We ran HSE06 on the La–Cl complex (La$_{Zr}$–Cl$_{O}$) in monoclinic ZrO$_{2}$ in P2$_{1}$/c, no. 14 (charge -1, spin 1/2, on the O site with 3 Zr at a mean 2.09 Å, about C1 symmetry, nucleus: Zr with 7 O at 2.06 to 2.30 Å, 3.09 Å from the atom with the most spin) (remark: hardly checked against measurements for such a metal; much of the isotropic part may be the PAW potential's error; the isotropic part is numerically unsure by about 3 MHz; the orbital term is left out, and may be large; the isotropic part lacks core polarization) and found that its ⁹¹Zr Fermi contact term A$_{iso}$ is 30.0 MHz.
We ran PBEsol on HSE06 geometries on the Y–N complex (Y$_{Zr}$–N$_{O}$) in ZrSiO$_{4}$ in I4$_{1}$/amd, no. 141 (charge 0, spin 1, about Cs symmetry, nucleus: Zr with 7 O at 2.06 to 2.30 Å and 1 N at 2.26 Å, 2.26 Å from the atom with the most spin) (remark: the isotropic part is numerically unsure by about 3 MHz; the isotropic part lacks core polarization) and found that its ⁹¹Zr Fermi contact term A$_{iso}$ is 8.36 MHz.
When Al on Zr's site next to W on Hf's site in HfZrO4 in Pc (polar orthorhombic phase, Hf and Zr in alternate (001) planes, charge -1, spin 1, about C1 symmetry, nucleus: Zr with 7 O at 2.04 to 2.28 Å, 3.46 Å from the atom with the most spin) is calculated with PBEsol on HSE06 geometries (remark: hardly checked against measurements for such a metal; the isotropic part is numerically unsure by about 3 MHz; the isotropic part lacks core polarization), the ⁹¹Zr Fermi contact term A$_{iso}$ is -7.99 MHz.